When the gas-phase dissociative ionization e⁻ + InMe2Ph → InMe2⁺ + Ph + 2 e⁻ is calculated with CCSD(T)//ωB97X-D3(BJ) (remark: not checked against measurements), the thermodynamic threshold energy at 0 K is 9.12 eV.
When interstitial Cu paired with a Hf-for-Si substitution in α-quartz silica (charge 0, spin 1/2, about C1 symmetry, nucleus: O with 1 Si at 1.59 Å and 1 Hf at 1.98 Å, 2.56 Å from the atom with the most spin) is calculated with DD-PBE0 on HSE06 geometries (remark: this charge is never the stable one), the ¹⁷O hyperfine coupling (Axx + Ayy + Azz)/3 is -47.5 MHz, the electron–nuclear dipolar coupling constant T for ¹⁷O (A∥ = A_iso + 2T) is -14.0 MHz, the nuclear quadrupole coupling constant of ¹⁷O is -2.85 MHz and the atomic spin population (Voronoi partitioning) is 0.101 electrons.
We ran ωB97M-V/SMD//B3LYP-D4 on the fifth transition state in the aqueous oxidation of the Si-Si bond of SiF3-SiF3 (a cluster model of silicon) by H2O2 (3 further explicit waters, etchant at 1 mol/L, multistep oxidation; at this point: H transfer) and found that its bond order (Wiberg) of the Si–Si linkage to the departing fragment is 0.78, its IAO atomic charge at the Si centre is 1.60 e and its charge of the departing Si atom in the intrinsic atomic orbital basis is 1.51 e.
We ran r2SCAN meta-GGA on an O atom (bonded to 2 In and 1 Ga; 3.97 Å from the defect) at interstitial H (charge -1; as a hydroxyl; nearest metals Ga at 2.3 Å, Ga at 2.5 Å, In at 2.6 Å, Ga at 2.6 Å and In at 2.9 Å) in a-InGaO (In:Ga = 1:1) (remark: not checked against measurements; a learned potential made the glass; metals trap two of the electrons, and in HSE06 such forms are almost never as stable as charge +1; includes a lasting rearrangement of the glass; without the cell's charged background, about 0.2 eV higher per unit of positive charge; with the core hole its sign may differ) and found that its O 1s binding energy shift in the initial-state approximation, relative to the O mean in the pristine film is -0.06 eV and its initial-state O 1s core-level binding energy shift relative to the same atom in the defect-free structure is 0.21 eV.
When a Ti-for-Al substitution paired with a Mg-for-Al substitution in 2H-aluminum nitride (charge +1, spin 1/2, about Cs symmetry, nucleus: N with 3 Al at 1.91 Å and 1 Mg at 2.21 Å, with the most spin) is calculated with r2SCAN on HSE06 geometries, the quadrupolar coupling constant CQ for nitrogen-14 is 4.21 MHz and the atomic spin population (Voronoi partitioning) is 0.538 electrons.
When O-covered Rh(111) at a coverage of 8.0 O atoms/nm², starting from the clean surface (simulation cell with a 0.75 nm² cross-section parallel to the surface) is calculated with RPBE//r2SCAN+rVV10 (remark: r2SCAN+rVV10 missed its lab check on level shifts; r2SCAN+rVV10's magnetism here may be an artefact), the electron work function is 5.89 eV and the ΔΦ relative to the unmodified surface is 0.90 eV.
We ran HSE06 hybrid DFT on Sc on Hf's site next to interstitial H in HfZrO4 (Pc) (an ordered alloy, in its lowest form at each charge) (remark: not checked against measurements) and found that its relaxation volume ΔV_rel of the -2 charge state, Fermi energy at the valence band edge is 4.0 Å³, its relaxation volume in charge state -2 with the Fermi level at the conduction band minimum is 0.5 Å³, its gradient of formation energy against tensile biaxial strain, (001) plane, charge -2, p-type limit (EF at VBM) is -17 meV/% and its strain coefficient of the formation energy for uniaxial stress along [100], tension positive, charge state q = -2, EF = VBM is 62 meV/%.
When the reaction Al(CH3CH(CH2)CH3)3* → Al(CH3CH(CH2)CH3)2* + CH3CH(CH2)CH3* on Al-terminated θ-CuAl2(001) precovered with 2.7 (Cp) per nm² (1.83 nm² of surface per periodic cell) is calculated with optB88-vdW//rev-vdW-DF2 (remark: the same calculation in rev-vdW-DF2 missed its lab check on clean surfaces' barriers; the barrier may be too high, as the path starts above the reactants' lowest state; a lower path, on which other bonds change too, may exist), the ETS − EIS, with the adsorbed reactant as initial state is 1.60 eV and the transition-state level on the energy profile, with the gas-phase reactant as zero is 0.08 eV.
When an O atom (neighbours Ga at 1.89 Å (which has 4 O), Zn at 1.93 Å (4 O), In at 2.07 Å (6 O)) in amorphous indium gallium zinc oxide with an atomic ratio of In:Ga:Zn = 1:3:6 (defect-free quenched configuration #5) is calculated with r2SCAN meta-GGA (remark: not checked against measurements; a learned potential made the glass), the O 1s binding energy shift in the initial-state approximation, relative to the O mean in the pristine film is 0.11 eV.
When an In atom (bonded to 6 O; 2.57 Å from the defect) at interstitial H (charge -1; as a hydroxyl; nearest metals In at 2.4 Å, In at 2.6 Å, In at 2.8 Å, In at 2.8 Å and In at 3.5 Å) in a-InGaO (In:Ga = 3:1) is calculated with r2SCAN meta-GGA (remark: not checked against measurements; a learned potential made the glass; it may ionize in a larger cell; metals trap two of the electrons, and in HSE06 such forms are almost never as stable as charge +1; includes a lasting rearrangement of the glass; without the cell's charged background, about 0.2 eV higher per unit of positive charge; with the core hole its sign may differ), the In 1s binding energy shift in the initial-state approximation, relative to the In mean in the pristine film is 0.14 eV and the initial-state In 1s core-level binding energy shift relative to the same atom in the defect-free structure is 0.15 eV.
We ran GGA-PBEsol on interstitial Au (Au_i) diffusion in wurtzite zinc oxide (P6_3mc) (path: the lowest for long-range travel, charge +1) (remark: not checked against measurements) and found that its activation energy for migration is 1.01 eV.
We ran DD-PBE0 on HSE06 geometries on a vacancy on the Ga sublattice paired with a W-for-In substitution in IGZO (P2/m) (Ga and Zn ordered in rows, charge -1, spin 1/2, on the In site with 6 O at a mean 2.19 Å, about C1 symmetry, nucleus: Ga with 5 O at 1.79 to 2.14 Å, 3.62 Å from the atom with the most spin) (remark: sensitive to the k-mesh; the isotropic part lacks core polarization) and found that its isotropic hf interaction constant a of ⁶⁹Ga is 24.1 MHz and its Ga-69 dipolar hyperfine constant A_dip (A∥ = A_iso + 2A_dip) is 1.61 MHz.
When an O atom (neighbours Zn at 1.95 Å (which has 4 O), Zn at 2.03 Å (5 O), Zn at 2.11 Å (4 O), In at 2.19 Å (5 O); 1.75 Å from the defect) at an O vacancy (charge +2; the missing O was bonded to 1 In and 2 Zn; nearest metals Zn at 2.2 Å, In at 2.2 Å, Zn at 2.2 Å, Zn at 2.5 Å and Zn at 2.8 Å) in amorphous In-Zn oxide (In:Zn = 1:3) is calculated with LAK ΔSCF on r2SCAN geometries (remark: not checked against measurements; a learned potential made the glass; without the cell's charged background, about 0.2 eV higher per unit of positive charge), the O 1s XPS binding energy shift vs. the mean over O atoms in the defect-free film is 0.13 eV.
When the model's only O atom bonded to three Hf and one In in the amorphous HfO2 in a stack of amorphous HfO2 on amorphous InGa3Zn2O8 is calculated with PBEsol on HSE06 geometries (remark: atoms' shifts narrowly missed their lab check; one small model of the interface), the initial-state O 1s binding energy minus the mean value inside amorphous HfO2 is 0.65 eV.
When an O vacancy holding one H (charge 0; as H on metal; the missing O was bonded to 1 Ga and 2 Zn; nearest metals Ga at 1.7 Å, Zn at 2.0 Å, Zn at 2.1 Å, Ga at 2.9 Å and Zn at 3.3 Å) in a-GaZnO (Ga:Zn = 1:1) is calculated with HSE06 hybrid DFT (remark: not checked against measurements; a learned potential made the glass; it may ionize in a larger cell), the excess energy over the mean of the next higher and next lower charge states (positive means never the ground state) is 0.50 eV.
We ran RPBE//r2SCAN+rVV10 on the reaction O(surface) + 2 HF(g) → 2 F(surface) + H2O(g) on fluorinated monoclinic ZrO2(001), with 7.5 bridging F per nm², after replacing 0.9 O per nm² by 2 F each (1.07 nm² cell) (remark: not checked against measurements; a rebuilt layer, which a real surface needn't reach) and found that its avg. reaction energy, zero to current coverage is -1.27 eV.
We ran r2SCAN+rVV10 on polar orthorhombic (Pca21) Hf0.5Zr0.5O2 with Sr on 6.25% of the cation sites and compensating vacancies on 3.12% of the O sites ((111) film at +2% biaxial strain, one quasi-random Hf15Zr15Sr2O62 cell, uniform polarization reversal with oxygen crossing the cation planes, through Pbcm) (remark: this method missed its lab check; real films switch at far lower fields) and found that its intrinsic coercive field from max. dE/dP along the path, forward switching is 19.8 MV/cm and its homogeneous-switching coercive field from the path's steepest slope, backward is 17.0 MV/cm.
When C2H6/fluorinated rutile-SnO2(110) (F_t 4.7 nm⁻², F_br 4.7 nm⁻²) (molecular adsorbate, areal density 0.78 nm⁻²) is calculated with r2SCAN+rVV10, the net Bader charge of the adsorbate is 0.02 e and the vacuum level shift ΔE_vac due to adsorption is -0.12 eV.
When a Pt-for-N substitution in Ta4N3 (I4/mmm) (vacancy-ordered rock-salt structure, lowest-energy inequivalent site) is calculated with r2SCAN meta-GGA (remark: not checked against measurements; the ideal crystal is unstable in this method), the heat of solution of platinum (references: bulk Pt, N2) is 6.74 eV.
When an isolated Au adatom at the B-type step (triangular microfacet) on Os(0001) is calculated with RPBE (remark: the same calculation in r2SCAN+rVV10 missed its lab check on metal adatoms), the step-foot adsorption energy, E_ads = E(slab+atom) − E(slab) − E(atom) is -3.007 eV.
When a C atom (bonded to 1 C at 1.34 Å and 3 Si at 1.96 to 1.99 Å; bonded to the added C; 0.2 Å into the 4H-SiC from the interface) at interstitial C (charge +1; spin moment 1 μB; 1.1 Å into the amorphous SiO2 from the interface) in a stack of SiO2/4H-SiC(1-100) stack is calculated with HSE06 ΔSCF (remark: atoms' shifts narrowly missed their lab check; one small model of the interface; the mean of any spin-split line; includes a wider rearrangement of the stack; atoms move off their sites), the C 1s core-level shift relative to the same atom in the defect-free structure is 1.25 eV.
When heavily As-doped diamond (Fd-3m, doping concentration 2.8 × 10²¹ cm⁻³, 1.56% of C lattice sites) (neutral dopants arranged periodically, fixed undoped r2SCAN cell, without spin-orbit interaction) is calculated with r2SCAN meta-GGA (remark: not checked against measurements), the Ω_cell × rms electron–dopant matrix element Mkk′ for k and k′ 0.88 Å⁻¹ apart at 0.00 eV from the band edge is 39 eV Å³.
When an O atom (bonded to 1 Ga and 2 Zn; 2.67 Å from the defect) at an O vacancy (charge +2; the missing O was bonded to 1 Ga and 2 Zn; nearest metals Zn at 2.3 Å, Zn at 2.6 Å, Ga at 2.9 Å, Zn at 3.1 Å and Zn at 3.1 Å) in a-GaZnO (Ga:Zn = 1:2) is calculated with LAK on r2SCAN geometries (remark: such values missed their lab check; a learned potential made the glass), the ¹⁷O quadrupole coupling constant (C_Q) is -4.22 MHz.
We ran RPBE on r2SCAN geometries on Sb diffusion via vacancies in titanium (P6_3/mmc) (on the Ti sublattice, in a pair with one Ti vacancy) (remark: the same calculation in r2SCAN missed its lab check on differences between solutes) and found that its activation energy of diffusion with equilibrium vacancies is 2.49 eV and its diffusion activation energy at constant vacancy concentration is 0.41 eV.